Within r2SCAN, B1-phase Al0.75Sc0.25N with Ca occupying 2.08% and Zr occupying 2.08% of cation sites (zero pressure, one Al34Sc12ZrCaN48 SQS) (remark: the same calculation in r2SCAN+rVV10 missed its lab check) is found to have an energy difference from the wurtzite phase, E − E_wurtzite of 211.5 meV per formula unit.

Within transition-state theory on rev-vdW-DF2//r²SCAN+rVV10, H2O adsorbed on a full inhibitor layer of butylphosphonic acid (bound by BuPO3H2 → PC4H10O3* + ½ H2; 5.7 per nm²) on Ru(0001) (clean surface) (slab cell with a surface area of 1.57 nm²) (remark: r2SCAN+rVV10 missed its lab check on layers' densities and losses; includes a rearrangement of the surface) is found to have an Arrhenius activation energy of molecular desorption at 250 °C of 0.53 eV, a log10 of the molecular desorption rate constant in s⁻¹ at 150 °C of 11.3 and a log10 of the molecular desorption rate constant in s⁻¹ at 250 °C of 12.6.

The etch step HF(g) → F (on 2 Sr) + H (on 1 O) (HF splitting its H-F bond, starting over Sr and O) on tetragonal SrTiO3(001) (clean, SrO-terminated) (A = 1.21 nm² per surface cell) was studied in r²SCAN+rVV10 (remark: not checked against measurements; no saddle was found), where its activation barrier from the start of the path equals 0.00 eV.

the gas-phase dissociation GeMe(OMe)2 → Ge(OMe)2 + CH3 was studied in r²SCAN-D4//ωB97X-D3(BJ) (remark: not checked against measurements), where its BDE at 0 K equals 0.96 eV.

Within r2SCAN, a Zr atom (bonded to 8 O at 2.10 to 2.53 Å; 3.2 Å from the defect's centre; 3.0 Å into the monoclinic ZrO2(010) from the electrode's outer plane) at H on O's site (2.0 Å into the monoclinic ZrO2(010) from the electrode's outer plane) in a stack of monoclinic ZrO2(010) slab contacted on both sides by TiN(001), with a surplus of 5.5 O atoms nm⁻² (remark: one small model of the interface; includes a wider rearrangement of the stack; atoms move off their sites) is found to have a Bader atomic charge QB(Zr) in the electronic ground state of 2.69 e and an electron gain on the core-hole atom in bands within about 1 eV of the Fermi level of 0.61.

An O atom (bonded to 4 In; to 4 In and 1 Ga without the defect; 3.04 Å from the defect) at interstitial H (charge -1; as a hydroxyl; nearest metals Ga at 2.5 Å, Ga at 2.5 Å, In at 2.5 Å, In at 2.6 Å and In at 2.7 Å) in indium gallium oxide (amorphous, 3 In per 1 Ga) was studied in HSE06 on r²SCAN geometries (remark: such values missed their lab check; a learned potential made the glass; metals trap two of the electrons, and in HSE06 such forms are almost never as stable as charge +1), where its ¹⁷O quadrupolar coupling constant C_Q equals 4.18 MHz.

Within rev-vdW-DF2, the reaction CHCCCHCHC* → CCHCHC* + CHC* on Rh(211) (remark: this method missed its lab check) is found to have an ETS − EIS, with the adsorbed reactant as initial state of 1.06 eV.

Within PBE0-D3(BJ)//ωB97X-D3(BJ), the gas-phase dissociative electron attachment e⁻ + AlH(OEt) → AlH⁻ + OEt (remark: not checked against measurements; a structure keeps a stray imaginary mode) is found to have a thermodynamic threshold (T = 0 K) of 3.03 eV.

Within RPBE, interstitial H at the metastable form of the coincidence interface of RuAl(110) with O-terminated α-quartz SiO2(0001) (one solute atom per 1.26 nm², matched at 10:6 surface cells, rotated by 0°, SiO2 strained by 1.1% and -1%) (remark: not checked against measurements; an idealized interface, with no sites tried inside the SiO2; the partner has distorted; the clean interface may be only metastable; the host has moments that may be an artifact; the interface was relaxed in a higher electronic state) is found to have a segregation energy at the most stable site, relative to an interstitial site in bulk RuAl (negative = favourable) of -1.12 eV.

CH3NCHC on Co/Si-terminated CoSi(100) was studied in RPBE//rev-vdW-DF2 (remark: the same calculation in rev-vdW-DF2 missed its lab check), where its formation energy relative to CH4(g), NH3(g) and H2(g) equals 4.32 eV.

(Ga, Ta) co-doped anatase TiO2 (4 Ga_Ti + 4 Ta_Ti in 8 f.u.) (most stable configuration found, fully relaxed cell) was studied in HSE06 on r²SCAN+rVV10 geometries (remark: the same calculation in r2SCAN+rVV10 missed its lab check; these methods wrongly put other TiO2 phases below rutile), where its energy relative to rutile equals -39.7 meV per formula unit.

the dissociation of adsorbed CH3N(C)CHCN(CH2)CH3 into adsorbed CH3N(C)CHCN(CH)CH3 and H on Co(0001) was studied in harmonic transition-state theory on rev-vdW-DF2 (remark: this method missed its lab check on barriers), where its lg(k_fwd/s⁻¹) at 200 °C equals 9.9, its lg(k_fwd/s⁻¹) at 300 °C equals 10.5, its lg(k_fwd/s⁻¹) at 400 °C equals 10.9 and its log10 of the reverse rate constant in s⁻¹ at 300 °C, per site at unit coverages equals 7.6.

a free-standing (001) film of 6 cation layers cut from non-polar orthorhombic (Pbcn) ZrO2 (indexed on a 5.0 × 5.6 × 5.2 Å cell, with 1 H2O taken up on each face per 28 Å² cell) was studied in r²SCAN+rVV10 (remark: the same calculation in HSE06 missed its lab check; the Pbcn crystal isn't quite a minimum; it may have no barrier to the lower form; sensitive to the arrangement of H; only metastable; the k-mesh can miss a band edge), where its IP (bulk VBM, average of both sides) equals 6.72 eV.

Within B2GP-PLYP-D3(BJ)//ωB97X-D3(BJ), the electron-attachment-induced cleavage of vapor-phase CrOCl3 into neutral CrCl3 and the atomic oxygen anion (remark: not checked against measurements; spin-contaminated) is found to have a thermodynamic threshold (T = 0 K) of 2.44 eV.

A surface Al atom (bonded to 3 N, and to O of the adsorbate; level with the adsorbate-free surface's top heavy atom) beside intact adsorbed CO2 on clean AlN(10-10) (surface coverage 1.08 nm⁻²) was studied in HSE06 ΔSCF on r²SCAN+rVV10 geometries (remark: its lab check passed, but had no case like this), where its XPS chemical shift of Al 2p3/2 from the substrate component equals 1.68 eV.

Within PBEsol ΔSCF on r²SCAN geometries, the Sn_{In}–O_{i} complex in ZnGaInO4 (space group #10) (Ga and Zn ordered in rows, charge +1, on the In site with 6 O at 2.15 to 2.21 Å and the O site with 1 Ga at 1.94 Å and 3 In at 2.21 to 2.23 Å, atom: O with 1 O at 1.45 Å, 1 Sn at 2.06 Å and 1 In at 2.14 Å, bonded to the defect's own O) (remark: such values missed their lab check) is found to have an O 1s core-level shift relative to the same site in the perfect crystal of 2.32 eV and an O 1s BE shift referenced to the mean over O sites in the pristine host of 2.20 eV.

An O atom (bonded to 1 In, 1 Ga and 1 Zn at 1.82 to 2.12 Å) in amorphous mixed oxide of indium, gallium and zinc in the atomic proportions 2:1:2 (no defects, quench #1) was studied in r²SCAN with semicore states (remark: such values missed their lab check; a learned potential made the glass), where its ¹⁷O quadrupolar coupling constant C_Q equals 4.61 MHz.

a free-standing (011) film of 8 cation layers cut from polar orthorhombic (Pca21) Hf0.5Zr0.5O2 (polar axis c, Hf and Zr in alternate planes, with 1 H2O taken up on each face and 1 × (H⁺ taken off on the positive face and H⁺ added on the negative face) per 37 Å² cell) was studied in r²SCAN+rVV10 (remark: not checked against measurements; rough, as the bare film leaves this phase), where its H2O adsorption energy per cell relative to the bare film (negative = favorable) equals -3.065 eV.

Within r2SCAN, Cl on O's site in a stack of monoclinic HfO2(001) between TaC(001) electrodes (distance to the outermost electrode plane 2.3 Å, interface 1, neighbours: 2 Hf, 1 Ta, sheet density 7.5×10¹³ cm⁻²) (remark: one site in one model; not checked against measurements) is found to have a formation energy at the metal gate Fermi level, chemical potentials from Cl2 and O2 molecules of 3.50 eV.

Within DD-RSH-CAM, Ru_{Li} in ferroelectric NbLiO3 (remark: less sure for a partly filled d or f shell) is found to have a charge-state transition level (+4/+3) referenced to the VBM of 2.61 eV, a charge-state transition level (+4/+3) under the CBM of 3.68 eV, a charge-state transition level (+3/+2) referenced to the VBM of 3.25 eV, a charge-state transition level (+3/+2) under the CBM of 3.05 eV, a charge-state transition level (+2/+1) referenced to the VBM of 3.85 eV and a charge-state transition level (+2/+1) under the CBM of 2.45 eV.

An O atom (neighbours Zn at 1.88 Å (which has 4 O), Zn at 1.89 Å (4 O), In at 2.09 Å (6 O)) in amorphous mixed oxide of indium, gallium and zinc in the atomic proportions 2:1:1 (sample 3, generated by quenching, no defect introduced, smeared by 1 eV, energy axis anchored to the peak position measured for ZnO) was studied in r²SCAN with a full core hole (remark: such values missed their lab check; a learned potential made the glass), where its O K-edge absorption onset at a cross section of 0.25 Mb equals 531.85 eV, its centroid energy of the O K-edge absorption spectrum between 528 and 548 eV equals 538.31 eV, its O K-edge XANES peak energy (peak 1 of 2) equals 534.4 eV and its energy of the 2nd of 2 maxima in the oxygen K-edge X-ray absorption spectrum equals 537.5 eV.

Within PBE0-D3(BJ), gaseous TeF (remark: spin-orbit coupling is treated only roughly) is found to have an electric dipole moment of 1.94 D, an E_HOMO of -6.52 eV, a calculated HOMO–LUMO gap of 2.22 eV, a zero-point vibrational energy (ZPVE) of 3.8 kJ/mol, a standard entropy S° at 298 K of 242 J/(mol K) and a harmonic wavenumber of the most intense infrared absorption of 634 cm-1.

Within HISS, F on O's site in amorphous In-Zn oxide (In:Zn = 5:1) (at an O site originally bonded to In at 2.04 Å, In at 2.06 Å, In at 2.08 Å, Fermi level at the conduction band minimum, against ½F2 and ½O2) (remark: a learned potential made the glass; not checked against measurements; one site in one model; the ion has left its site, so it's more like an interstitial near a neutral vacancy) is found to have a formation energy in charge state -1 of -0.06 eV.

The reaction Si-Si + NH3 → Si-NH2 + H-Si of one molecule with one Si-Si bond in amorphous SiOₓ with x = 1.5 (modelled as Si44O66) (at one 2.42 Å bond picked for a low transition state, with the attacked Si bonded to 2 O and 2 Si, and the leaving Si to 2 O and 2 Si at angles of 101°, 105° and 125° to the bond) was studied in r²SCAN+rVV10 (remark: barely checked against measurements; the glass is a bond-switching model; probably about 0.2 eV too low, to judge by coupled cluster on molecules; the search may have missed a lower form), where its transition-state energy relative to the gas-phase molecule and pristine glass equals 1.78 eV.

A C atom (bonded to 2 F and C; one of 2 alike) of gaseous hexafluorobutadiene (C4F6) (isolated molecular species) was studied in r²SCAN on r²SCAN+rVV10 geometries, where its Bader effective charge of carbon in the ground state equals 1.19 e and its final-state Bader charge of C, including the core-hole charge equals 0.27 e.

gaseous AlH(SH)⁻ (anion of: hydrido(sulfanyl)aluminium) was studied in ωB97M-V//ωB97X-D3(BJ), where its spin multiplicity of the lowest electronic state equals 1.

the gas-phase ion-pair formation e⁻ + Al(iPr)3 → Al(iPr)2⁺ + iPr⁻ + e⁻ was studied in B2GP-PLYP-D3(BJ)//ωB97X-D3(BJ) (remark: not checked against measurements), where its thermodynamic threshold (T = 0 K) equals 9.20 eV.

An In atom (bonded to 4 O; 3.70 Å from the defect) at an O vacancy holding one H (charge +1; as H on metal; the missing O was bonded to 1 In, 1 Ga and 1 Zn; nearest metals Ga at 1.8 Å, In at 2.0 Å, Zn at 2.8 Å, In at 3.4 Å and Zn at 3.7 Å) in amorphous mixed oxide of indium, gallium and zinc in the atomic proportions 5:1:6 was studied in LAK on r²SCAN geometries (remark: such values missed their lab check, which had only other elements; a learned potential made the glass; the sign means little, as η is near 1), where its ¹¹⁵In quadrupolar coupling constant C_Q equals -177 MHz.

the unimolecular decomposition of CuClBr(g) to CuCl(g) and Br(g) was studied in B2GP-PLYP-D3(BJ)//ωB97X-D3(BJ) (remark: not checked against measurements; the double hybrid and the other functionals disagree), where its BDE at 0 K equals 1.35 eV.

the IrF2 + H⁺ + 2e⁻ channel in the electron ionization of gas-phase IrHF2 was studied in B2GP-PLYP-D3(BJ)//ωB97X-D3(BJ) (remark: not checked against measurements), where its thermodynamic threshold (T = 0 K) equals 16.30 eV.

the gas-phase ligand exchange PtCl2(CO)2 + SiH2Cl2 → PtHCl(CO)2 + SiHCl3 was studied in ωB97M-V//ωB97X-D3(BJ) (remark: not checked against measurements), where its enthalpy of activation at 298 K (singlet pathway, from separated reactants) equals 103.5 kJ/mol.

Within RPBE on PBEsol geometries, substitutional Hf (Mo site) at the mixed-character 1/2⟨111⟩ dislocation with 71° between line and Burgers vector in Mo (space group #229) (b = 1/2⟨111⟩, line direction ⟨111⟩, slip plane (110), defect spacing of 8.1 Å along the line) (remark: the same calculation in r2SCAN missed its lab check in other metals) is found to have a segregation energy to the dislocation, sign chosen so that positive means attraction of 0.63 eV.